Simulation summary

At the PET-MAD-S 1.6 (machine-learned potential) level, CdZnIn4O8 (space group R3m) (remark: without LO-TO splitting) shows a highest-frequency Γ mode without LO–TO splitting of 629 cm-1.

At the PET-MAD-S 1.6 (machine-learned potential) level, Ca2RuIrGaSi (space group Pmm2) (+4.5% shear strain between [010] and [100]) (remark: without LO-TO splitting) shows a highest-frequency Γ mode without LO–TO splitting of 364 cm-1.